Calculated properties

NiCoFe₂ in Pmmm, no. 47, +3% biaxial strain in the (100) plane / DFT (PBEsol) / magnetization M 1.83 μB per atom
CuCrSeTe in P3m1, no. 156 / DFT-LDA / magnetization M 0.76 μB per atom
NiBr2, sheet, on the lattice of NiCl2 / DFT (PBEsol) / magnetization M 0.67 μB per atom
CuCdO₂ in R3m, no. 160, +0.5% uniaxial strain along [0001] / optB86b-vdW / magnetization M 0.00 μB per atom
FeMnNa₂F₆ in P4/mbm, no. 127 / DFT (r2SCAN) / magnetization M 0.00 μB per atom
MnCdSSe in Cm, no. 8, -1% biaxial strain in the (001) plane / DFT (PBEsol) / magnetization M 1.25 μB per atom
gadolinium vanadate in I4₁/amd, no. 141, -2% biaxial strain in the (001) plane / DFT (PBE) / magnetization M 1.17 μB per atom
Tl2CuVO4 in P21 / DFT (r2SCAN) / magnetization M 0.00 μB per atom
Sn₃Ga₂Eu₄Mg₃ in P6₃/mmc, no. 194 / PBE+U / magnetization M 2.45 μB per atom
manganese telluride in Fm-3m, no. 225, +0.5% biaxial strain in the (111) plane / hybrid DFT (HSE06) (remark: not the ground state; doubtful: the k-mesh, or the interpolation on it, may be too coarse) / magnetization M 2.48 μB per atom
MnHfSr₂O₆ in P4/mmm, no. 123, -3% uniaxial strain along [001] / PBE+U (remark: not the ground state) / magnetization M 0.32 μB per atom
Ta₂Mn₂O₇ in Fd-3m, no. 227, spins ferromagnetic / hybrid DFT (HSE06) / magnetization M 0.91 μB per atom
MoY₂N₂O₂ in P-6m2, no. 187, at 2.5 GPa / PW91 / magnetization M 0.14 μB per atom
PtMnTe₂ in Pmma, no. 51, +2% uniaxial strain along [100] / DFT (r2SCAN) (remark: doubtful: it relaxed to a cell whose proportions differ from the given one's by over 8%) / magnetization M 1.08 μB per atom
Cu₃Si₄O₁₂ in Im-3, no. 204 / DFT (PBEsol) / magnetization M 0.05 μB per atom
FeNi₃ in R-3m, no. 166 / DFT (PBE) / magnetization M 1.08 μB per atom [observed: Fe0.25Ni0.75 (Pm-3m): saturation moment per atom = 1.22 μB (single crystal, 300 K, atomically ordered, volume magnetization)]
Ni₂Te₃O₉ in P6₃/m, no. 176 / DFT (r2SCAN) / magnetization M 0.00 μB per atom
Sr2ZrRuO6 in C2/m, -1.5% uniaxial strain along [100] / DFT (PBE) / magnetization M 0.20 μB per atom
CoMgO₂ in Pmn2₁, no. 31 / DFT (PBE) (remark: not the ground state) / magnetization M 0.75 μB per atom
TaCrTe₄, two-dimensional structure / DFT (PBE) / magnetization M 0.44 μB per atom
CoFe₂Mn in P2/m, no. 10, +2% biaxial strain in the (001) plane / DFT (PBE) / magnetization M 2.09 μB per atom
Ni₆CoMn in R-3m, no. 166, at 8 GPa / DFT (PBEsol) / magnetization M 0.95 μB per atom
VNbO4 in Cmmm / DFT (PBE) / magnetization M 0.30 μB per atom
Co3Cu2 in C2/m, +1.6% biaxial strain in the (100) plane, other dimensions held / DFT (PBE) / magnetization M 0.99 μB per atom